Calculated properties

Compound, System, Functional, Remark, Zinc-67 isotropic hyperfine constant [MHz], Principal value of A(⁶⁷Zn) with the smallest magnitude [MHz], Principal ⁶⁷Zn HFCC (middle in magnitude) [MHz], ⁶⁷Zn hyperfine principal value (largest in magnitude) [MHz]
amorphous phase of InGaZnO4 (3 K/ps quench), "Zn atom (neighbours O at 1.94, 2.00, 2.04 and 2.14 Å; H at 1.66 Å; nearest metal Ga at 2.80 Å; 1.66 Å from the defect) at interstitial H (charge 0; as H on metal; nearest metals Zn at 1.7 Å, Ga at 2.2 Å, Ga at 2.7 Å, In at 2.9 Å and Zn at 3.2 Å)", r2SCAN, a learned potential made the glass; the isotropic part lacks core polarization; this form is never the stable one in HSE06, -40.1, -18.1, -40.9, -61.3
amorphous In-Ga-Zn oxide (In:Ga:Zn = 1:3:6), "Zn atom (neighbours O at 1.94, 2.00 and 2.03 Å; nearest metal Zn at 2.84 Å; 1.81 Å from the defect) with the most spin in its sphere at an O vacancy (charge +1; the missing O was bonded to 4 Zn; nearest metals Zn at 1.8 Å, Zn at 2.1 Å, Zn at 2.7 Å, Zn at 2.8 Å and Ga at 3.5 Å)", LAK on r2SCAN geometries, not checked against measurements; a learned potential made the glass; the isotropic part lacks core polarization; this form is never the stable one in HSE06, 359, 348, 349, 380
a-In-Zn-O (cation ratio In:Zn = 1:5), "Zn atom (neighbours O at 1.97, 2.02, 2.02 and 2.22 Å; H at 1.67 Å; nearest metal Zn at 2.86 Å; 1.67 Å from the defect) at interstitial H (charge 0; as H on metal; nearest metals Zn at 1.7 Å, Zn at 1.7 Å, Zn at 2.6 Å, Zn at 2.8 Å and Zn at 2.9 Å)", HSE06 on r2SCAN geometries, a learned potential made the glass; the isotropic part lacks core polarization; this form is never the stable one in HSE06, -42.7, -27.1, -40.3, -60.7
a-Ga-Zn-O (cation ratio Ga:Zn = 1:5), "Zn atom (neighbours O at 1.90, 1.98 and 2.00 Å; nearest metal Ga at 2.68 Å; 1.94 Å from the defect) at an O vacancy (charge +1; the missing O was bonded to 1 Ga and 3 Zn; nearest metals Ga at 1.5 Å, Zn at 1.9 Å, Zn at 2.2 Å, Zn at 2.3 Å and Zn at 3.4 Å)", r2SCAN, not checked against measurements; a learned potential made the glass; the isotropic part lacks core polarization; this form is never the stable one in HSE06, 141, 129, 132, 162
a-Ga-Zn-O (cation ratio Ga:Zn = 1:1), "Zn atom (neighbours O at 1.93, 2.01, 2.05 and 2.06 Å; H at 1.73 Å; nearest metal Zn at 2.97 Å; 1.73 Å from the defect) at interstitial H (charge 0; as H on metal; nearest metals Zn at 1.7 Å, Zn at 2.0 Å, Ga at 3.0 Å, Ga at 3.1 Å and Ga at 3.1 Å)", LAK on r2SCAN geometries, a learned potential made the glass; the isotropic part lacks core polarization; this form is never the stable one in HSE06, -8.1, -7.7, 13.7, -30.4
a-In-Zn-O (cation ratio In:Zn = 1:2), "Zn atom (neighbours O at 1.93, 1.96 and 2.00 Å; nearest metal Zn at 2.86 Å; 1.95 Å from the defect) at an O vacancy holding one H (charge 0; as H on metal; the missing O was bonded to 1 In and 3 Zn; nearest metals In at 1.9 Å, Zn at 1.9 Å, In at 2.4 Å, In at 2.6 Å and Zn at 3.2 Å)", LAK on r2SCAN geometries, not checked against measurements; a learned potential made the glass; it may ionize in a larger cell; the isotropic part lacks core polarization; this form is never the stable one in HSE06, 215, 206, 208, 232
amorphous indium gallium zinc oxide with an atomic ratio of In:Ga:Zn = 1:1:4, "Zn atom (neighbours O at 1.84, 1.98 and 2.02 Å; nearest metal Ga at 2.76 Å; 1.71 Å from the defect) at an O vacancy (charge +1; the missing O was bonded to 1 Ga and 3 Zn; nearest metals Ga at 1.7 Å, Zn at 1.7 Å, Zn at 2.2 Å, Zn at 2.6 Å and Zn at 2.9 Å)", LAK on r2SCAN geometries, not checked against measurements; a learned potential made the glass; the isotropic part lacks core polarization; this form is never the stable one in HSE06, -3.8, -8.2, 12.4, -15.7
amorphous indium gallium zinc oxide with an atomic ratio of In:Ga:Zn = 1:2:1, "Zn atom (neighbours O at 1.92, 1.94, 2.05 and 2.23 Å; nearest metal Zn at 2.90 Å; 2.14 Å from the defect) at an O vacancy (charge +1; the missing O was bonded to 1 In, 1 Ga and 1 Zn; nearest metals Ga at 1.9 Å, In at 2.1 Å, Zn at 2.1 Å, Zn at 3.4 Å and Ga at 3.5 Å)", LAK on r2SCAN geometries, not checked against measurements; a learned potential made the glass; the isotropic part lacks core polarization; this form is never the stable one in HSE06, 20.8, 18.3, 19.3, 24.8
amorphous In-Zn oxide (In:Zn = 1:3), "Zn atom (neighbours O at 1.94, 1.95, 1.97 and 2.03 Å; H at 1.85 Å; nearest metal Zn at 2.70 Å; 1.85 Å from the defect) at interstitial H (charge 0; as H on metal; nearest metals Zn at 1.7 Å, Zn at 1.9 Å, In at 2.1 Å, In at 2.7 Å and Zn at 3.1 Å)", HSE06 on r2SCAN geometries, a learned potential made the glass; the structure isn't a minimum in HSE06; the isotropic part lacks core polarization; this form is never the stable one in HSE06, -40.0, -30.8, -42.1, -47.1
a-Ga-Zn-O (cation ratio Ga:Zn = 1:2), "Zn atom (neighbours O at 1.96, 1.96, 2.02 and 2.06 Å; nearest metal Zn at 2.79 Å; 4.03 Å from the defect) at an O vacancy (charge +1; the missing O was bonded to 2 Ga and 1 Zn; nearest metals Zn at 1.8 Å, Ga at 1.9 Å, Ga at 2.3 Å, Zn at 2.8 Å and Ga at 3.4 Å)", r2SCAN, not checked against measurements; a learned potential made the glass; it may ionize in a larger cell; the isotropic part lacks core polarization; this form is never the stable one in HSE06, 21.5, 20.2, 21.2, 22.9
a-In-Zn-O (cation ratio In:Zn = 1:1), "Zn atom (neighbours O at 1.89, 1.97, 2.07 and 2.10 Å; H at 1.76 Å; nearest metal In at 3.00 Å; 1.76 Å from the defect) at interstitial H (charge 0; as H on metal; nearest metals Zn at 1.8 Å, Zn at 1.8 Å, In at 2.9 Å, In at 3.0 Å and Zn at 3.2 Å)", HSE06 on r2SCAN geometries, a learned potential made the glass; the structure isn't a minimum in HSE06; the isotropic part lacks core polarization; this form is never the stable one in HSE06, -28.1, -9.3, -36.4, -38.6
amorphous indium gallium zinc oxide with an atomic ratio of In:Ga:Zn = 1:3:2, "Zn atom (neighbours O at 1.92, 1.94 and 2.09 Å; H at 1.66 Å; nearest metal Ga at 2.80 Å; 1.66 Å from the defect) at an O vacancy holding one H (charge 0; as H on metal; the missing O was bonded to 2 Ga and 1 Zn; nearest metals Ga at 1.7 Å, Ga at 1.8 Å, Zn at 2.0 Å, Ga at 3.5 Å and Zn at 3.6 Å)", r2SCAN, not checked against measurements; a learned potential made the glass; the isotropic part lacks core polarization; this form is never the stable one in HSE06, 13.5, 8.5, 13.3, 18.8